Relaxed structures from a DFT study of an O vacancy near the interface of SiO2 on Si0.75Ge0.25(110) strained to Si

They can include metastable forms and reference structures, such as a clean host or a free molecule. Learned potentials proposed many of the starting structures, and made any amorphous part.

A periodic cell (Ge48H12O145Si256, charge +2), relaxed in HSE06:
461
Lattice="10.8886 11.5491 0 -10.8886 11.5491 0 -0.1192 0.8476 31.2664" pbc="T T T"
Si 1.503 15.689 0.529
Si 1.561 4.15 0.604
Si -2.908 17.644 0.624
Si -2.92 6.096 0.652
Si 2.888 6.105 0.7
Si 1.46 7.934 0.71
Si -8.163 9.907 0.736
Si 2.725 9.91 0.738
Si -9.378 11.905 0.665
Si 1.493 11.899 0.652
Si -2.949 13.728 0.665
Si 7.926 13.747 0.657
Si 2.849 17.634 0.663
Si 1.438 19.49 0.678
Si -2.816 9.945 0.836
Si 8.03 9.995 0.817
Si -7.967 13.782 0.811
Si 2.892 13.791 0.764
Si -4.174 8.05 0.878
Si 6.737 8.056 0.852
Si -4.246 11.78 0.891
Si 6.599 11.819 0.886
Si -4.196 15.706 0.851
Si 6.677 15.714 0.859
Si 0.009 0.336 2.527
Si -1.385 2.234 2.465
Si 0.032 4.15 2.479
Si -1.391 6.041 2.481
Si 0.006 11.875 2.53
Si -1.386 13.774 2.475
Si 0.024 15.692 2.452
Si -1.389 17.59 2.465
Ge 0.007 7.972 2.61
Si -1.343 9.948 2.639
Ge 0.011 19.521 2.597
Si -1.337 21.506 2.591
Si 4.056 6.074 2.723
Si -6.897 9.921 2.717
Si 3.991 9.926 2.714
Si 4.011 17.624 2.706
Ge -5.499 8.008 2.819
Ge 5.409 8.023 2.799
Si -5.537 11.81 2.811
Si 5.316 11.837 2.803
Si -6.824 13.747 2.818
Si 4.022 13.766 2.79
Ge -5.47 15.693 2.829
Ge 5.387 15.701 2.824
Si 1.292 4.178 4.506
Si -2.688 6.057 4.504
Si -2.725 13.757 4.474
Si 8.16 13.766 4.465
Si 1.278 15.73 4.49
Si -2.682 17.608 4.493
Si 2.677 6.063 4.604
Si 1.304 7.954 4.632
Ge -2.704 9.919 4.614
Ge 8.189 9.931 4.577
Si -9.647 11.837 4.557
Si 1.238 11.833 4.556
Si -4.099 11.853 4.636
Si 6.784 11.863 4.612
Si 2.663 17.612 4.602
Si 1.299 19.509 4.627
Si -4.061 7.957 4.687
Si 6.84 7.965 4.671
Ge -8.244 9.917 4.653
Ge 2.645 9.915 4.651
Ge -8.273 13.765 4.662
Ge 2.6 13.77 4.653
Si -4.02 15.695 4.675
Si 6.853 15.697 4.665
Si -0.038 0.255 6.514
Ge -1.422 2.179 6.479
Ge -0.019 4.16 6.505
Si -1.392 6.095 6.472
Si 4.088 6.052 6.502
Si -0.04 11.797 6.515
Ge -1.421 13.723 6.481
Ge -0.024 15.709 6.495
Si -1.39 17.648 6.463
Si 4.083 17.599 6.497
Si -5.454 7.977 6.579
Si -0.027 7.984 6.561
Si 5.44 7.981 6.563
Si -6.8 9.906 6.572
Si -1.375 9.893 6.588
Si 4.092 9.907 6.565
Si -5.428 11.814 6.572
Si 5.462 11.817 6.557
Ge -6.806 13.765 6.603
Ge 4.079 13.765 6.588
Si -5.416 15.703 6.561
Si 5.47 15.702 6.558
Si -0.03 19.539 6.555
Si -1.375 21.451 6.562
Ge -2.767 6.064 8.427
Ge -2.766 17.613 8.418
Si 1.337 4.109 8.487
Ge 2.717 6.054 8.469
Si -4.141 8.008 8.529
Si 1.339 7.999 8.479
Si 6.752 8.01 8.513
Si -8.149 9.874 8.502
Si -2.744 9.897 8.499
Si 2.741 9.874 8.494
Si 8.146 9.901 8.477
Ge -9.538 11.818 8.471
Si -4.095 11.815 8.495
Ge 1.348 11.816 8.467
Si 6.796 11.819 8.482
Si -2.765 13.74 8.462
Si 8.128 13.741 8.467
Si -8.185 13.773 8.538
Si 2.702 13.77 8.527
Si -4.112 15.653 8.494
Si 1.337 15.657 8.475
Si 6.777 15.651 8.49
Ge 2.717 17.601 8.462
Si 1.34 19.548 8.471
Si -1.393 2.18 10.39
Si -0.01 4.079 10.413
Ge -1.343 6.056 10.401
Si 4.076 6.083 10.425
Si 0.017 8.016 10.428
Si -1.376 9.895 10.41
Ge -5.486 11.807 10.445
Si -0.039 11.814 10.426
Ge 5.406 11.81 10.434
Si -1.4 13.732 10.378
Si -0.009 15.625 10.403
Ge 5.416 15.663 10.45
Ge -1.338 17.604 10.389
Si 4.082 17.628 10.415
Si 0.022 19.564 10.421
Si -1.368 21.444 10.385
Si -0.03 23.363 10.434
Si -5.459 7.98 10.479
Si 5.43 7.98 10.46
Si -6.853 9.853 10.469
Si 4.038 9.855 10.456
Si -6.877 13.745 10.469
Si 4.01 13.743 10.459
Ge -5.477 15.67 10.454
Ge 2.67 6.054 12.348
Ge 8.166 9.887 12.35
Si 1.342 11.794 12.339
Si -2.768 13.735 12.291
Si 8.147 13.73 12.32
Si 1.324 15.636 12.343
Ge 2.682 17.598 12.333
Si 1.319 4.088 12.354
Ge -2.759 6.035 12.383
Si -4.144 7.979 12.434
Si 1.302 8.008 12.401
Si 6.753 7.978 12.404
Si -8.177 9.887 12.416
Ge -2.73 9.887 12.381
Si 2.701 9.888 12.391
Si -9.536 11.792 12.352
Si -4.115 11.824 12.399
Si 6.785 11.825 12.386
Si -8.21 13.725 12.395
Si 2.679 13.72 12.386
Si -4.114 15.633 12.405
Si 6.787 15.621 12.398
Ge -2.749 17.584 12.376
Si 1.318 19.555 12.389
Ge -1.378 13.759 14.208
Ge -1.349 2.205 14.258
Si 0.028 4.148 14.311
Si -1.373 6.033 14.313
Ge 4.095 6.042 14.329
Si -0.052 7.947 14.333
Si 5.414 8.014 14.342
Si -5.47 11.808 14.321
Ge -0.009 11.772 14.308
Si 5.424 11.805 14.302
Si -6.839 13.697 14.306
Si 4.061 13.697 14.292
Si -5.47 15.598 14.325
Si 5.435 15.591 14.311
Si 0.021 15.677 14.291
Si -1.344 17.59 14.296
Ge 4.12 17.586 14.301
Si -0.01 19.501 14.333
Si -1.378 21.39 14.318
Ge 0.029 23.314 14.343
Si -5.457 8.013 14.393
Si -1.411 9.843 14.37
Si -6.85 9.901 14.384
Si 4.027 9.903 14.352
Si 1.479 4.089 16.178
Ge -2.812 6.028 16.22
Si 8.102 9.88 16.189
Si 6.787 11.804 16.218
Ge -2.687 13.714 16.227
Si 1.475 15.612 16.152
Si 2.762 17.537 16.234
Ge -2.792 17.563 16.194
Si 2.759 6.04 16.298
Ge 1.256 7.918 16.347
Si 6.716 7.992 16.306
Si -2.82 9.884 16.253
Si 2.598 9.894 16.26
Si -9.537 11.814 16.345
Si -4.138 11.802 16.253
Si 1.317 11.848 16.29
Si -8.113 13.691 16.268
Si 2.793 13.676 16.255
Ge 8.219 13.733 16.282
Si -4.146 15.611 16.251
Si 6.739 15.612 16.251
Ge 1.355 19.472 16.319
Si -4.201 7.994 16.395
Si -8.165 9.899 16.372
Si 0.207 4.166 18.096
Si -1.381 5.885 18.089
Si 5.396 11.698 18.099
Si -1.215 13.834 18.122
Si 0.217 15.688 18.079
Si -1.35 17.427 18.054
Si -1.41 21.398 18.058
Si -1.214 2.287 18.21
Si 5.223 8.034 18.19
Si -1.495 9.941 18.162
Si 3.85 9.977 18.219
Si -5.432 11.771 18.219
Si -0.047 11.779 18.223
Si -6.773 13.704 18.213
Si 4.139 13.682 18.214
Si -5.428 15.623 18.228
Si 5.452 15.617 18.218
Si 4.049 17.502 18.183
Si -0.149 19.435 18.207
Si 4.088 5.976 18.259
Si -0.257 7.939 18.251
Si -0.052 23.308 18.267
Si -5.603 7.917 18.375
Si -6.892 9.951 18.386
O -2.288 14.243 19.303
O -2.262 5.424 19.416
O 8.529 9.786 19.447
H 3.23 13.636 19.396
H -7.686 13.708 19.394
O 8.651 14.229 19.448
O -2.279 17.005 19.365
O 1.095 4.346 19.493
O 6.305 11.235 19.458
O -4.461 11.7 19.547
O 1.067 15.821 19.505
O 3.1 17.497 19.524
O 3.171 5.982 19.618
O -2.356 10.097 19.562
O -10.081 11.521 19.648
O 0.843 11.586 19.596
O -4.497 15.638 19.596
O 6.395 15.586 19.576
O 6.213 8.346 19.716
O 3.09 10.239 19.67
O -4.81 7.631 19.812
O -7.778 10.263 19.758
Si -2.912 15.606 19.9
Si -2.93 4.056 19.966
Si 7.054 9.937 19.967
Si 1.938 5.348 20.447
Si 1.941 16.842 20.419
Si 0.273 7.921 20.519
Si 1.76 10.641 20.53
Si -3.467 10.829 20.47
Si 0.309 19.415 20.503
Si -9.132 10.605 20.588
O 1.039 6.566 20.998
O 1.07 9.257 20.977
O 1.032 18.043 20.999
O 1.086 20.745 21.001
H -1.024 19.435 21.135
H -1.033 7.942 21.202
Si -4.764 8.147 21.337
O -4.235 9.672 21.297
Si 6.141 8.15 21.437
O -2.72 4.037 21.548
O 6.862 9.616 21.539
O -2.818 11.852 21.54
O -2.585 15.522 21.453
O 2.501 4.553 21.722
O 2.595 16.064 21.666
O 2.004 11.449 21.898
O 4.625 8.126 21.95
O -6.227 8.163 22.047
O -8.969 11.419 21.967
O -3.905 18.573 22.216
O -3.855 7.175 22.287
O -7.949 13.664 22.584
O 3.04 13.655 22.602
O -5.967 15.43 22.585
O 4.971 15.416 22.727
Si -7.571 15.219 22.766
Si 3.347 15.221 22.786
Si -2.151 15.988 22.906
O -1.674 17.547 22.95
Si -2.2 4.532 22.968
O -1.695 6.074 23.01
Si -3.213 12.297 23.041
Si 2.068 12.487 23.13
O -4.309 13.474 23.058
Si -8.884 12.491 23.166
Si -2.758 18.626 23.422
O -1.006 3.587 23.479
Si -2.742 7.234 23.48
O -0.925 15.127 23.451
O -2.401 20.215 23.526
Si -6.402 8.309 23.649
Si 4.43 8.268 23.573
O -2.416 8.825 23.648
Si -4.824 14.89 23.609
O 0.578 1.555 23.667
O 7.185 11.018 23.672
O 0.672 13.105 23.656
O -3.906 11.066 23.785
O -1.895 12.719 23.848
O 6.398 13.485 23.82
O -3.527 15.85 23.764
O -3.515 4.356 23.913
O 3.263 9.273 23.947
Si 6.007 15.076 23.916
O -7.561 9.349 24.027
O 5.879 8.819 24.097
O 4.098 6.823 24.2
Si 7.322 9.518 24.246
Si -0.697 13.721 24.219
O 2.943 4.042 24.306
O -4.988 8.784 24.282
Si 7.439 12.427 24.324
O 8.955 12.808 24.342
O 2.88 15.623 24.289
O 4.038 18.419 24.273
Si -0.655 2.289 24.36
Si -3.617 9.634 24.426
O 2.72 11.742 24.416
O -8.238 11.804 24.48
H 0.555 20.633 24.666
O 0.821 10.026 24.782
O 0.843 21.537 24.789
H 0.383 9.18 24.874
Si 2.405 10.246 24.93
Si -8.466 10.283 24.989
O -3.086 18.299 24.985
O -2.987 6.837 25.052
O -5.535 14.817 25.068
O 5.279 15.23 25.337
Si -6.973 15.35 25.589
Si 3.717 15.495 25.674
Si 3.634 6.7 25.759
O 7.698 9.736 25.824
O -0.768 14.031 25.813
Si 3.458 18.365 25.788
O 1.877 18.734 25.821
O -0.56 2.683 25.922
O 2.05 7.008 25.896
H 6.991 12.117 25.919
O -3.239 9.878 25.974
O -0.687 18.698 26.132
O -0.552 7.214 26.176
O 4.039 5.249 26.322
Si -2.033 6.528 26.324
O -1.847 16.381 26.314
Si -2.132 17.965 26.27
O -1.749 4.941 26.404
O 3.633 16.904 26.444
O 4.449 7.881 26.508
O 2.904 10.028 26.461
O -8.034 10.096 26.542
H -4.088 12.242 26.466
O 3.159 14.269 26.536
O -6.587 7.905 26.604
O -7.604 14.26 26.571
Si 6.896 10.704 26.806
O 5.371 10.356 26.915
Si 0.716 18.644 26.941
Si 0.848 7.07 26.982
Si -4.062 10.872 26.975
Si -1.427 14.958 26.968
Si -1.35 3.528 27.063
O -5.556 10.316 27.107
Si 4.138 9.309 27.196
Si -6.81 9.35 27.297
O 8.173 14.396 27.635
O -2.839 18.557 27.59
O -2.744 7.085 27.653
O -2.747 14.326 27.661
O -9.485 12.896 27.841
O 0.891 17.325 27.828
O 0.933 5.77 27.899
O 1.355 12.865 27.851
O 1.071 8.323 27.958
Si -8.209 13.862 28
Si 2.613 13.853 27.99
O 0.875 19.872 27.956
O 7.551 11.085 28.178
O -0.409 15.174 28.205
O -0.408 3.664 28.36
O -3.396 10.825 28.444
O -1.029 12.014 28.587
O 9.893 12.134 28.558
O -1.175 9.419 28.741
O -1.284 21.081 28.74
O 2.206 3.661 28.764
O 4.029 9.011 28.767
O 3.75 13.075 28.838
O 2.155 15.204 28.753
Si 0.788 16.063 28.815
Si 0.846 4.519 28.896
O -3.53 4.992 28.903
O -6.987 8.986 28.862
O -7.128 13.056 28.889
O -3.5 16.489 28.933
Si -3.47 6.59 29.005
Si 0.523 12.127 29.018
Si -10.326 12.175 29.006
O 5.939 14.404 29.047
Si -3.418 14.893 29.024
Si 7.451 14.948 28.997
Si -3.484 18.082 28.995
O -4.969 7.197 29.082
Si 0.381 9.195 29.117
Si -1.954 10.788 29.119
Si 8.915 10.955 29.058
O -4.939 14.387 29.113
O -4.986 18.682 29.081
Si 0.273 20.788 29.115
O 1.124 10.631 29.181
O 1.067 22.195 29.151
Si 4.802 8.049 29.838
Si -6.113 8.047 29.86
Si 4.808 13.654 29.917
Si -6.068 13.627 29.965
O -2.583 6.993 30.309
O -2.563 14.475 30.342
O 8.284 14.51 30.322
O -2.584 18.544 30.269
O 0.624 4.96 30.424
O -10.218 12.905 30.44
O 0.635 12.887 30.439
O 0.547 16.496 30.351
O 3.739 7.12 30.62
O 0.491 8.532 30.577
O 8.644 11.062 30.616
O 3.765 18.596 30.636
O 0.38 20.151 30.586
O -2.05 10.885 30.718
O 5.583 9.038 30.834
O -5.361 12.467 30.829
O 5.529 12.503 30.788
O -5.36 9.025 30.892
H -7.344 10.77 30.859
H 3.554 10.755 30.866
O 3.999 14.635 30.911
O -6.87 14.623 30.951
H -5.299 16.604 31.007
H 5.594 16.608 30.997

A periodic cell (Ge48H12O145Si256, charge +1, net moment 1 μB), relaxed in HSE06:
461
Lattice="10.8886 11.5491 0 -10.8886 11.5491 0 -0.1192 0.8476 31.2664" pbc="T T T"
Si 1.511 15.656 0.548
Si 1.513 4.097 0.566
Si -2.925 6.083 0.642
Si -9.392 11.874 0.64
Si 1.496 11.874 0.644
Si -2.926 17.629 0.646
Si 2.859 6.042 0.693
Si 1.465 7.905 0.673
Si -8.162 9.886 0.728
Si 2.727 9.885 0.726
Si -2.954 13.714 0.661
Si 7.932 13.723 0.65
Si 2.863 17.599 0.679
Si 1.461 19.458 0.672
Si 6.708 8.038 0.847
Si -2.823 9.94 0.819
Si 8.059 9.946 0.811
Si -7.986 13.754 0.794
Si 2.898 13.76 0.783
Si -4.178 8.038 0.857
Si -4.259 11.771 0.877
Si 6.626 11.779 0.867
Si -4.204 15.686 0.857
Si 6.681 15.692 0.851
Si 0 0.309 2.515
Si -1.393 2.209 2.467
Si 0.016 4.126 2.466
Si -1.395 6.027 2.472
Si 0.002 11.857 2.52
Si -1.389 13.758 2.471
Si 0.019 15.677 2.458
Si -1.394 17.577 2.472
Ge 0.012 7.955 2.584
Si -1.348 9.93 2.625
Ge 0.012 19.505 2.585
Si -1.35 21.479 2.616
Si 4.028 6.05 2.722
Si -6.9 9.908 2.711
Si 3.989 9.91 2.708
Si 4.027 17.601 2.714
Ge -5.497 7.998 2.807
Ge 5.392 7.999 2.8
Si -5.544 11.799 2.801
Si 5.341 11.805 2.792
Si -6.84 13.731 2.804
Si 4.044 13.737 2.796
Ge -5.487 15.676 2.828
Ge 5.401 15.679 2.824
Si 1.284 4.165 4.494
Si -2.687 6.047 4.498
Si -9.655 11.822 4.546
Si 1.235 11.822 4.549
Si -2.729 13.748 4.47
Si 8.159 13.747 4.468
Si 1.283 15.716 4.488
Si -2.688 17.596 4.497
Si 2.666 6.05 4.609
Si 1.299 7.946 4.619
Ge -8.247 9.905 4.648
Ge -2.704 9.909 4.605
Ge 2.642 9.906 4.645
Ge 8.184 9.911 4.597
Si -4.102 11.843 4.625
Si 6.784 11.845 4.617
Ge 2.607 13.754 4.649
Si 2.667 17.6 4.602
Si 1.3 19.495 4.618
Si -4.061 7.948 4.679
Si 6.827 7.949 4.672
Ge -8.282 13.752 4.653
Si -4.028 15.683 4.671
Si 6.86 15.683 4.667
Si -0.039 0.245 6.51
Ge -1.422 2.17 6.479
Ge -0.021 4.154 6.497
Si 4.082 6.046 6.504
Si -1.391 6.092 6.464
Si -0.041 11.794 6.51
Ge -1.423 13.72 6.479
Ge -0.022 15.703 6.492
Si -1.391 17.641 6.462
Si 4.084 17.594 6.498
Si -0.028 19.53 6.55
Si -5.454 7.973 6.572
Si -0.028 7.982 6.552
Si 5.434 7.974 6.566
Si -6.802 9.901 6.566
Si -1.376 9.891 6.582
Si 4.087 9.902 6.562
Si -5.429 11.809 6.563
Si 5.459 11.81 6.557
Ge -6.811 13.759 6.593
Ge 4.078 13.76 6.589
Si -5.42 15.698 6.559
Si 5.471 15.697 6.556
Si -1.375 21.44 6.572
Ge -2.767 6.065 8.419
Ge -2.767 17.614 8.416
Si 1.336 4.109 8.48
Ge 2.715 6.055 8.471
Si -4.141 8.01 8.523
Si 1.338 8.001 8.473
Si 6.749 8.011 8.515
Si -8.147 9.874 8.498
Si -2.744 9.9 8.495
Si 2.739 9.877 8.493
Si 8.146 9.9 8.482
Ge -9.538 11.818 8.466
Si -4.095 11.817 8.488
Ge 1.346 11.819 8.465
Si 6.795 11.818 8.481
Si -2.765 13.742 8.462
Si 8.128 13.74 8.465
Si -8.185 13.773 8.532
Si 2.701 13.772 8.527
Si -4.115 15.654 8.492
Si 1.336 15.659 8.474
Si 6.777 15.651 8.488
Ge 2.72 17.601 8.464
Si 1.341 19.548 8.467
Si -1.393 2.188 10.386
Si -0.009 4.087 10.407
Ge -1.342 6.064 10.391
Si 4.077 6.091 10.427
Si 0.017 8.024 10.424
Si -1.376 9.903 10.407
Si -10.918 11.821 10.43
Ge -5.484 11.815 10.439
Si -0.039 11.823 10.426
Ge 5.407 11.818 10.432
Si -1.401 13.741 10.381
Si -0.009 15.634 10.401
Ge -1.34 17.613 10.386
Si 4.083 17.635 10.417
Si 0.024 19.571 10.418
Si -1.367 21.451 10.387
Si -5.457 7.987 10.475
Si 5.429 7.989 10.465
Si -6.851 9.861 10.463
Si 4.037 9.864 10.456
Si -6.877 13.753 10.464
Si 4.01 13.751 10.459
Ge -5.476 15.678 10.454
Ge 5.417 15.67 10.45
Si 1.322 4.102 12.348
Si -9.534 11.806 12.347
Si 1.341 11.809 12.342
Si -2.765 13.749 12.299
Si 8.149 13.745 12.316
Si 1.322 15.651 12.34
Ge 2.684 17.612 12.337
Ge -2.756 6.049 12.373
Ge 2.674 6.069 12.35
Si -4.142 7.993 12.429
Si 1.304 8.023 12.398
Si 6.752 7.995 12.412
Si -8.175 9.901 12.409
Ge -2.727 9.901 12.379
Si 2.701 9.904 12.392
Ge 8.168 9.902 12.352
Si -4.112 11.839 12.394
Si 6.787 11.84 12.382
Si -8.207 13.739 12.391
Si 2.678 13.736 12.386
Si -4.112 15.648 12.407
Si 6.788 15.636 12.398
Ge -2.749 17.601 12.373
Si 1.319 19.569 12.385
Ge -1.344 2.228 14.25
Ge -1.38 13.779 14.225
Si 0.035 4.17 14.305
Si -1.367 6.055 14.298
Ge 4.1 6.066 14.333
Si -0.045 7.967 14.332
Si -5.466 11.828 14.313
Ge -0.007 11.794 14.317
Si 5.423 11.827 14.295
Si -6.834 13.718 14.302
Si 4.061 13.72 14.291
Si -5.467 15.62 14.327
Si 5.438 15.613 14.314
Si 0.019 15.699 14.288
Si -1.345 17.614 14.291
Ge 4.121 17.607 14.307
Si -0.007 19.523 14.33
Si -1.376 21.411 14.319
Ge 0.033 23.336 14.338
Si -5.455 8.034 14.389
Si 5.415 8.039 14.354
Si -6.847 9.922 14.375
Si -1.407 9.863 14.371
Si 4.025 9.927 14.355
Si 1.476 15.641 16.144
Si 1.492 4.12 16.172
Ge -2.807 6.057 16.2
Si 8.102 9.909 16.186
Si -4.135 11.826 16.245
Si 6.786 11.833 16.207
Ge -2.69 13.742 16.249
Ge -2.798 17.598 16.183
Si 2.765 17.564 16.245
Si 2.776 6.071 16.309
Ge 1.265 7.945 16.347
Si 6.711 8.026 16.326
Si -2.816 9.907 16.254
Si 2.603 9.923 16.269
Si -9.531 11.843 16.338
Si 1.318 11.876 16.302
Si -8.105 13.72 16.264
Si 2.794 13.705 16.256
Ge 8.222 13.758 16.27
Si -4.145 15.641 16.257
Si 6.746 15.64 16.253
Ge 1.358 19.501 16.316
Si -4.201 8.018 16.391
Si -8.161 9.927 16.362
Si -1.351 17.474 18.033
Si 0.212 4.2 18.081
Si -1.37 5.926 18.062
Si 5.399 11.736 18.089
Si -1.218 13.873 18.149
Si 0.205 15.727 18.059
Si -1.409 21.439 18.052
Si -1.208 2.321 18.191
Si 5.24 8.078 18.241
Si -1.489 9.97 18.165
Si 3.855 10.014 18.232
Si -5.43 11.801 18.209
Si -0.048 11.814 18.24
Si -6.764 13.738 18.212
Si 4.145 13.719 18.212
Si 5.464 15.65 18.226
Si -5.414 15.657 18.243
Si 4.048 17.526 18.2
Si -0.148 19.478 18.199
Si 4.105 6.014 18.278
Si -0.241 7.971 18.254
Si -0.046 23.345 18.26
Si -5.606 7.946 18.372
Si -6.889 9.981 18.375
O -2.286 17.067 19.339
O -2.273 5.472 19.368
O 8.533 9.827 19.44
O 6.32 11.29 19.438
H -7.681 13.732 19.389
H 3.235 13.67 19.393
O -2.248 14.308 19.359
O 8.65 14.272 19.415
O 1.094 4.379 19.478
O -4.447 11.737 19.526
O 1.048 15.87 19.483
O 3.11 17.5 19.547
O 3.173 6.007 19.624
O -2.359 10.116 19.559
O -10.069 11.566 19.635
O 0.84 11.615 19.612
O 6.405 15.623 19.583
O -4.477 15.666 19.606
O -7.777 10.293 19.741
O 3.098 10.297 19.678
O -4.807 7.681 19.806
O 6.212 8.418 19.761
Si -2.912 4.103 19.949
Si -2.894 15.678 19.924
Si 7.068 10.005 19.98
Si 1.94 5.364 20.449
Si 1.917 16.87 20.422
Si 0.291 7.947 20.528
Si 1.768 10.68 20.55
Si -3.463 10.867 20.462
Si 0.299 19.465 20.499
Si -9.124 10.649 20.58
O 1.046 6.584 21.002
O 1.094 9.281 20.976
O 1.021 18.09 20.981
O 1.083 20.794 20.987
H -1.033 19.489 21.13
H -1.019 7.978 21.2
Si -4.783 8.201 21.333
O -4.246 9.724 21.292
O -2.632 4.105 21.512
Si 6.147 8.264 21.509
O -2.805 11.895 21.516
O -2.561 15.673 21.476
O 6.882 9.724 21.555
O 2.502 4.536 21.7
O 2.498 16.065 21.678
O -8.941 11.467 21.948
O 2.001 11.488 21.917
O -6.257 8.229 22.015
O 4.628 8.235 22.002
O -3.896 7.232 22.298
O -3.894 18.699 22.291
O -7.814 13.66 22.572
O 3.091 13.675 22.606
O -5.94 15.52 22.579
O 4.938 15.564 22.622
Si -7.534 15.237 22.75
Si 3.345 15.261 22.766
Si -2.142 16.123 22.945
Si -2.169 4.614 22.954
O -1.707 6.172 22.994
Si -3.189 12.374 23.011
Si 7.665 12.447 23.03
O -4.277 13.559 23.006
O -1.687 17.687 23.019
Si 2.088 12.535 23.148
Si -8.82 12.537 23.152
O 6.523 13.574 23.178
O -0.925 3.741 23.466
Si -2.78 7.287 23.489
O -0.914 15.244 23.471
Si -2.768 18.776 23.521
O 0.694 1.701 23.624
Si 4.427 8.346 23.635
Si -6.435 8.351 23.622
O 0.698 13.21 23.628
Si -4.803 14.956 23.599
O -2.461 8.878 23.66
Si 6.056 15.029 23.677
O -2.458 20.364 23.678
O -3.523 4.413 23.835
O -3.882 11.158 23.78
O 7.075 11.158 23.787
O -1.862 12.81 23.79
O 9.025 12.853 23.796
O -3.518 15.923 23.791
O -7.651 9.322 23.994
O 3.212 9.306 23.984
Si -0.676 2.314 24.191
O 4.097 6.872 24.212
O 5.85 8.912 24.173
Si -0.676 13.814 24.195
O 4.092 18.437 24.232
O 2.949 4.046 24.283
O -5.047 8.906 24.254
O 2.907 15.628 24.287
Si -3.652 9.714 24.417
Si 7.26 9.704 24.405
O -8.217 11.802 24.463
O 2.685 11.78 24.452
O 0.789 10.082 24.829
H 0.414 20.746 24.833
O 0.803 21.619 24.823
H 0.349 9.241 24.95
Si -8.493 10.29 24.98
Si 2.38 10.283 24.983
O -5.532 14.823 25.046
O -3.032 6.862 25.051
O 5.324 14.945 25.121
O -3.072 18.354 25.064
Si -6.976 15.348 25.57
Si 3.847 15.404 25.597
O -0.753 2.557 25.796
Si 3.613 6.701 25.76
O -0.762 14.067 25.799
Si 3.568 18.296 25.762
O 1.97 18.577 25.847
O 2.016 6.957 25.883
O -3.285 9.939 25.97
O 7.577 9.895 25.97
O -0.583 7.165 26.147
O -0.62 18.696 26.146
O -1.805 4.897 26.348
O 4.03 5.242 26.306
Si -2.065 6.489 26.298
O -1.82 16.41 26.345
Si -2.087 18 26.31
H 6.69 12.252 26.443
O 3.912 16.834 26.353
O 2.87 10.024 26.506
O -8.021 10.059 26.516
H -4.187 12.276 26.488
O -7.609 14.244 26.542
O 3.229 14.26 26.533
O -6.537 7.881 26.585
O 4.389 7.867 26.551
Si 0.788 18.599 26.946
Si -1.414 3.457 26.969
Si 0.814 7.042 26.961
Si -4.105 10.908 26.994
Si 6.774 10.896 26.982
Si -1.416 14.974 26.972
O -5.573 10.303 27.175
O 5.308 10.291 27.183
Si -6.813 9.309 27.291
Si 4.081 9.28 27.283
O -2.748 7.049 27.644
O 8.141 14.37 27.642
O -2.768 18.571 27.649
O -2.744 14.34 27.655
O -9.497 12.865 27.819
O 1.384 12.86 27.827
O 0.89 5.777 27.927
O 1.015 8.322 27.907
O 0.899 17.31 27.881
O 0.982 19.858 27.92
Si -8.225 13.84 27.967
Si 2.651 13.843 27.969
O -0.397 3.603 28.219
O -0.396 15.146 28.216
O -3.395 10.884 28.443
O 7.492 10.906 28.424
O -1.011 12.031 28.576
O 9.88 12.044 28.567
O 2.187 3.642 28.724
O -1.195 9.437 28.739
O 2.179 15.187 28.742
O -1.213 20.997 28.74
Si 0.805 4.469 28.845
O 3.87 8.873 28.834
O 3.76 13.058 28.846
Si 0.803 16.026 28.832
O -3.512 4.97 28.934
O -7.014 8.919 28.85
O -7.133 13.051 28.862
O -3.501 16.494 28.946
Si -3.464 6.566 29.003
Si -10.338 12.132 28.983
Si 0.548 12.127 28.993
Si -3.422 14.899 29.018
Si 7.461 14.924 29.006
Si -3.47 18.089 29.015
O -4.968 7.165 29.086
Si 0.365 9.192 29.085
Si -1.951 10.819 29.11
Si 8.932 10.839 29.102
O -4.943 14.388 29.104
O 5.943 14.405 29.095
O -4.978 18.676 29.094
Si 0.346 20.746 29.089
O 1.112 22.171 29.148
O 1.122 10.621 29.157
Si -6.119 8.009 29.854
Si 4.766 7.983 29.856
Si -6.08 13.623 29.943
Si 4.81 13.632 29.93
O -2.579 6.991 30.304
O -2.572 14.467 30.338
O 8.312 14.489 30.326
O -2.582 18.529 30.306
O 0.564 4.858 30.393
O -10.216 12.881 30.413
O 0.665 12.878 30.422
O 0.559 16.437 30.375
O 0.491 8.519 30.543
O 0.469 20.084 30.552
O 3.773 6.993 30.664
O -2.047 10.913 30.712
O 8.828 10.938 30.702
O 3.776 18.557 30.652
O -5.372 12.466 30.815
O 5.52 12.473 30.8
O -5.37 9.006 30.876
O 5.519 8.995 30.861
H 3.559 10.75 30.858
H -7.331 10.752 30.86
O -6.89 14.609 30.934
O 3.997 14.608 30.928
H -5.3 16.576 31.009
H 5.585 16.584 31.004
